r2SCAN run on amorphous phase of InGaZnO4 (270 K/ps quench), O atom (bonded to 1 In and 2 Zn; 3.69 Å from the defect) at an O vacancy holding two H (charge +2; as one H on metal and a hydroxyl; the missing O was bonded to 3 Zn; nearest metals Zn at 1.8 Å, Zn at 2.2 Å, Zn at 2.5 Å, Zn at 3.2 Å and In at 3.7 Å) (remark: such values missed their lab check; a learned potential made the glass) finished: ¹⁷O quadrupole coupling constant (C_Q) = 4.66 MHz, electric field gradient asymmetry parameter = 0.66